First-principles data

Q: What does r2SCAN+rVV10 give for K5CuSb2 (space group R-3m)?
A: The computed bandgap is 1.33 eV.

Q: What does r2SCAN+U give for monoclinic Mg$_{35}$Mn$_{4}$GeO$_{40}$ (space group No. 8)?
A: The energy above the lowest-energy combination of other phases is 44 meV per atom.